{"compound": "Ga2 P4 Sr3", "space_group": "Pnnm, #58", "method": "HSE06 + SOC", "undoped carriers of each sign (600 K) [per cm³]": 5.2e+14, "undoped carriers of each sign (900 K) [per cm³]": 5e+16}
{"compound": "Sb4O5Br2", "space_group": "P21/c", "system": "holes", "method": "r²SCAN + SOC", "Seebeck coefficient at 600 K (doping 1e+18 per cm³) [μV/K]": 621, "Seebeck coefficient at 600 K (doping 1e+19 per cm³) [μV/K]": 425, "Seebeck coefficient at 600 K (doping 1e+20 per cm³) [μV/K]": 247, "Seebeck coefficient at 600 K (doping 1e+21 per cm³) [μV/K]": 110}